Calculated properties

Li interstitial at the (111) intrinsic stacking fault in elemental silicon (Si) (Fd3̄m) (charge +1) was studied in r2SCAN (VASP), where its Bader charge of Li at the lowest-energy site in the fault equals 0.9 e, its distance from Li to its nearest Si neighbour at the most energetically favourable site in the fault equals 2.576 Å, its lithium Bader net charge away from the fault (bulk-like site) equals 0.8 e and its shortest Li–Si bond length far from the fault equals 2.432 Å.
an added Li atom in a-Ti₄₂C₁₇N₄₁ (relaxed from the largest voids, mean over sites) was studied in r²SCAN (remark: a learned potential made the glass), where its Bader charge of Li at rest equals 0.88 e, its Li Bader volume at the local minimum equals 3.2 Å^3, its magnetic moment on Li at its relaxed site equals 0.0 Bohr magnetons and its d_min(Li–X) at rest, X = any neighbouring atom equals 2.02 Å.